binary-encounter-Bethe (BEB) theory on G0W0 levels//ωB97X-D3(BJ) gives gaseous CF3C≡CH (name: 3,3,3-trifluoropropyne) (remark: not checked against measurements) a total ionisation cross section σ<sub>ion</sub> for 15 eV electrons of 0.445 Å², a total ionisation cross section σ<sub>ion</sub> for 20 eV electrons of 1.67 Å², a total ionisation cross section σ<sub>ion</sub> for 30 eV electrons of 4.34 Å², a total ionisation cross section σ<sub>ion</sub> for 50 eV electrons of 7.19 Å², a total ionisation cross section σ<sub>ion</sub> for 70 eV electrons of 8.27 Å² and a total ionisation cross section σ<sub>ion</sub> for 100 eV electrons of 8.65 Å². r2SCAN with HSE06 band edges predicts that Mo on Zn's site in Zn2SnO4 (P4122) (on the 4a site with 6 O neighbours at a mean 2.13 Å) (remark: a lower state may be missing; an unsure finite-size correction; such peaks were too low in GaN) has an emission peak energy for radiative electron capture in charge state +3 of 0.87 eV. r2SCAN predicts that a Ga atom (bonded to 4 O; 3.85 Å from the defect) at an O vacancy (charge 0; the missing O was bonded to 2 In and 1 Zn; nearest metals In at 1.7 Å, In at 2.2 Å, Zn at 2.4 Å, In at 3.0 Å and In at 3.1 Å) in amorphous indium gallium zinc oxide with an atomic ratio of In:Ga:Zn = 2:1:3 (remark: such values missed their lab check; a learned potential made the glass) has a ⁷¹Ga C_Q of 11.6 MHz and an asymmetry parameter η of the electric field gradient tensor of 0.73. HSE06 gives the C-H pair (C<sub>i</sub>–H<sub>i</sub>) in 4H-SiC (P6<sub>3</sub>mc) (net spin 1 μB at charge 0 and 0 μB at charge -1, in a metastable form at charge -1) (remark: such energies were too low in their lab check) a vertical transition energy for radiative electron capture, initial charge state 0 of 0.12 eV, a vertical defect-to-conduction-band transition energy, initial charge -1 of 0.79 eV, an E<sub>em</sub>^vert (h⁺ capture, initial q = -1) of 2.35 eV and a vertical valence-band-to-defect transition energy, initial charge 0 of 3.02 eV. r2SCAN predicts that the •Si≡Si3 defect near the SiO<sub>2</sub>/Si(001) interface (0.7 Å into the Si from interface 2, total charge +1, reaction: Si-H → bare Si + H on a nearby anion) (remark: one path at one site in one model; the same calculation in HSE06 missed its lab check) has a transition-state energy relative to the neutral passivated site and a hole at the silicon valence-band edge of 2.44 eV and a relative energy of the final state, referenced to the neutral passivated site and a Si VBM hole of 2.22 eV. r2SCAN+rVV10//rev-vdW-DF2 gives Cl loss from SiBr<sub>2</sub>Cl* to give SiBr<sub>2</sub>* and Cl* on the Si-terminated (210) facet of HfSi (axis convention b < c < a) (remark: not checked against measurements) a reaction energy at infinite separation of the adsorbed species of -0.34 eV. HSE06 ΔSCF on r2SCAN+rVV10 geometries gives a Cl atom (in Cl3Hf; bonded to Hf; Cl-Hf 2.30 Å) of the adsorbed product of the step S-H* + HfCl4 → S-HfCl3* + HCl on (SH + H)/Ge(100)-(2×1) (one pair per dimer, all SH on one side of the row) (coverage 0.78 per nm²) (remark: its lab check passed, but had no case like this; the product may have lower forms) a Cl 2p3/2 BE (vs. E<sub>vac</sub> of the adsorbate-free surface, one-point calibration to experiment) of 204.36 eV. rev-vdW-DF2 gives an ordered monolayer of the thiol C6HF5S (R-SH → RS* + ½ H2, R = pentafluorophenyl) on unmodified iridium (111) (2.62 molecules per nm², 1 per cell) (remark: not checked against measurements; a thicker slab probably binds a little more strongly; a ring has leant over, and binds through its carbons) a reaction energy per molecule relative to the uncoated surface and gas-phase molecules (negative = favorable) of -2.15 eV and a reaction energy per unit area relative to the uncoated surface and gas-phase molecules (negative = favorable) of -5.6 eV/nm². HSE06 gives the oxygen vacancy with an added fluorine atom near the interface of monoclinic HfO<sub>2</sub>(001) deposited on amorphous SiO<sub>2</sub> (0.8 Å into the monoclinic HfO2 from interface 2) (remark: one site in one model; a lower state of another sort isn't counted; not checked against measurements) a binding energy (positive if bound) relative to interstitial F 3.4 Å into the monoclinic HfO2 (Fermi level at the VBM of monoclinic HfO2) of 4.15 eV and a binding energy (positive if bound) relative to interstitial F 3.4 Å into the monoclinic HfO2 (Fermi level at mid-gap of monoclinic HfO2) of 4.15 eV. HSE06 on r2SCAN geometries gives an O atom (bonded to 1 In and 2 Ga; 2.80 Å from the defect) at interstitial H (charge -1; as a hydroxyl; nearest metals Ga at 2.3 Å, Ga at 2.4 Å, In at 2.8 Å, In at 3.0 Å and In at 3.1 Å) in a-In-Ga-O (cation ratio In:Ga = 3:1) (remark: such values missed their lab check; a learned potential made the glass; it may ionize in a larger cell; metals trap two of the electrons, and in HSE06 such forms are almost never as stable as charge +1) a ¹⁷O NMR quadrupolar coupling parameter C_Q of -4.21 MHz. transition-state theory with Eckart tunneling on PBE0-D3(BJ)//ωB97X-D3(BJ) predicts that the gas-phase oxidative addition NiCl2 + CH3CH2I → Ni(C2H5)Cl2I (remark: the same calculation in ωB97M-V missed its lab check on rates; may be far slower at low pressure; backside and radical paths weren't searched) has a log10(k<sub>∞</sub>/cm³ molecule⁻¹ s⁻¹) at 100 °C of -26.1, a log10(k<sub>∞</sub>/cm³ molecule⁻¹ s⁻¹) at 200 °C of -23.4, a log10(k<sub>∞</sub>/cm³ molecule⁻¹ s⁻¹) at 300 °C of -21.7 and a log10(k<sub>∞</sub>/cm³ molecule⁻¹ s⁻¹) at 400 °C of -20.4. r2SCAN+rVV10 predicts that the band of the O-H stretch of weakly hydrogen-bonded OH bonded to Ga (the higher in wavenumber of 2 such; one mode per cell) on GaN(0001) with 0.75 ML OH and 0.25 ML H<sub>2</sub>O on the top-layer Ga atoms (1.0 nm² cell) (remark: the slab has an unscreened polarization field; rough for a hydrogen-bonded group) has an anharmonic frequency (Morse estimate) of 3591 cm-1. RPBE//rev-vdW-DF2 gives the reaction SiH<sub>3</sub>Cl* → SiH<sub>3</sub>* + Cl* on Ni-terminated δ-Ni<sub>2</sub>Si(100) (axes b < a < c) precovered with 2.9 CH<sub>2</sub>CHCH<sub>2</sub> per nm² (1.05 nm² cell) (remark: not checked against measurements; the layer rearranges into a higher form than its reference, and a lower one may exist) a reaction energy at infinite separation of the adsorbed species of -0.03 eV. r2SCAN+rVV10//rev-vdW-DF2 predicts that the reaction Ru(EtCp)2* → Ru(EtCp)* + (EtCp)* on Al-terminated RuAl(100) precovered with 1.2 (EtCp) per nm² (1.61 nm² cell) (remark: the same calculation in rev-vdW-DF2 missed its lab check on clean surfaces' barriers; the barrier may be too high, as the path starts above the reactants' lowest state; the layer rearranges into a higher form than its reference, and a lower one may exist; the search may have missed a lower arrangement of the layer; the saddle is mainly another motion than the bond's breaking) has a forward activation barrier from the adsorbed reactant of 3.08 eV and a transition-state level on the energy profile, with the gas-phase reactant as zero of 2.36 eV. r2SCAN gives an O atom (bonded to 4 Zn; 3.14 Å from the defect) at an O vacancy holding two H (charge 0; as two H on metals; the missing O was bonded to 4 Zn; nearest metals Zn at 1.9 Å, Zn at 1.9 Å, Zn at 2.3 Å, Zn at 2.4 Å and Zn at 3.1 Å) in a-In-Zn-O (cation ratio In:Zn = 1:5) (remark: not checked against measurements; a learned potential made the glass; with the core hole its sign may differ) an initial-state O 1s core-level binding energy shift relative to the O average in the defect-free film of 0.21 eV and an O 1s binding energy shift in the initial-state approximation, relative to the same atom without the defect of 0.14 eV. r2SCAN+rVV10//rev-vdW-DF2 gives AlClI<sub>2</sub>* → AlI<sub>2</sub>* + Cl* on the Al-terminated NiAl(100) surface (remark: the same calculation in rev-vdW-DF2 missed its lab check) a forward activation barrier from the adsorbed reactant of 0.51 eV and a transition-state level on the energy profile, with the gas-phase reactant as zero of -2.69 eV. LAK on r2SCAN geometries gives an In atom (bonded to 6 O at 2.04 to 2.38 Å) in amorphous indium gallium zinc oxide with an atomic ratio of In:Ga:Zn = 4:1:1 (defect-free, quenched sample 6) (remark: such values missed their lab check, which had only other elements; a learned potential made the glass) a ¹¹⁵In nuclear quadrupole coupling constant (C_Q) of -352 MHz. HSE06 ΔSCF on r2SCAN+rVV10 geometries gives an O atom (in C3H9NOZr; bonded to H and Zr, and to Zr of the surface) of the adsorbed product of the step (O)2Zr(NEtMe)2* + H2O → (O)2Zr(NEtMe)(OH)* + HNEtMe (earlier: Zr(NEtMe)4 binds at O-H and loses NEtMe as HNEtMe, then the grafted group loses NEtMe as HNEtMe to another O-H) on hydroxylated monoclinic ZrO2(-111), with 4.5 bridging OH per nm² (coverage 0.75 per nm²) (remark: not checked against measurements; the product may have lower forms) an O 1s core-level shift with respect to O bound to 2 H atoms in gaseous H<sub>2</sub>O of -3.96 eV. PBEsol predicts that Mg diffusion along the coincidence interface of Mo(001) with TiN(001) (matched at 8:9 surface cells, rotated by 45°, TiN strained by -0.7% and -0.7%) (remark: the same calculation in r2SCAN missed its lab check; an idealized interface) has an Arrhenius activation energy for diffusion along [010], including any point-defect formation term of 2.37 eV, an Arrhenius activation energy for diffusion along [-100], including any point-defect formation term of 2.37 eV, a minimum activation energy over directions, referenced to bulk diffusion of -1.78 eV and an activation energy in the easiest direction minus the bulk value, plus the segregation energy of -2.59 eV. r2SCAN predicts that a Zn atom (bonded to 4 O; 3.88 Å from the defect) at interstitial H (charge -1; as H on metal; nearest metals Ga at 1.6 Å, Zn at 2.9 Å, Zn at 3.1 Å, Ga at 3.2 Å and Zn at 3.4 Å) in a-Ga-Zn-O (cation ratio Ga:Zn = 1:2) (remark: such values missed their lab check; a learned potential made the glass; usually not the lowest form at this charge) has an electric quadrupole interaction constant C_Q(⁶⁷Zn) of 17.6 MHz and an asymmetry parameter η of the electric field gradient tensor of 0.80. transition-state theory on r2SCAN+rVV10 gives the reaction W(CO)6 → W(CO)5* + CO* (dissociative adsorption) on uncovered Al(111) surface (1.10 nm² cell) (remark: this method missed its lab check on barriers) a lg(k/s⁻¹), adsorbed state → TS, at 300 °C of 9.1 and a lg(k/s⁻¹), adsorbed state → TS, at 400 °C of 9.3. r2SCAN predicts that an O atom (bonded to 1 In and 3 Zn; 3.05 Å from the defect) at interstitial H (charge -1; as a hydroxyl; nearest metals Zn at 2.3 Å, Zn at 2.5 Å, Zn at 2.7 Å, In at 2.7 Å and In at 2.7 Å) in a-In-Zn-O (cation ratio In:Zn = 1:3) (remark: not checked against measurements; a learned potential made the glass; it may ionize in a larger cell; metals trap two of the electrons, and in HSE06 such forms are almost never as stable as charge +1; without the cell's charged background, about 0.2 eV higher per unit of positive charge; with the core hole its sign may differ) has an initial-state O 1s core-level binding energy shift relative to the O average in the defect-free film of -0.33 eV and an O 1s binding energy shift in the initial-state approximation, relative to the same atom without the defect of 0.00 eV. r2SCAN gives a Ti-site vacancy (V<sub>Ti</sub>) in tetragonal SrTiO<sub>3</sub> (I4/mcm) (net spin 1 μB at charge -3 and 0 μB at charge -4) (remark: one charge is never the lowest (negative U); one charge would lose its carrier to a band; depends on the cell's size; may include a distortion of the host itself; such values missed their lab check) an effective vibrational quantum ħΩ at charge -3 along the generalized coordinate Q between charge states -3 and -4 of 29 meV, an energy released on relaxing charge state -4 from the equilibrium geometry of charge state -3 to its own of 1.47 eV, a Huang–Rhys factor in charge state -4, starting from the geometry of charge state -3 of 38, an effective vibrational quantum ħΩ at charge -4 along the generalized coordinate Q between charge states -3 and -4 of 33 meV and a 0 K emission peak width (FWHM) for capture of a CBM electron by the -3 charge state of 0.63 eV. PBEsol on r2SCAN+rVV10 geometries gives a (001)-stacked superlattice of perovskite-structured BaTiO<sub>3</sub> and BaSnO<sub>3</sub> (2 and 2 cation planes in turn, stress-free, space group Amm2, pseudocubic axes a ≤ b) (remark: this method missed its lab check) an electronic dielectric constant along a of 5.11, an electronic dielectric constant ε<sub>∞</sub> along b of 5.11 and a clamped-ion dielectric constant in the c direction of 5.32.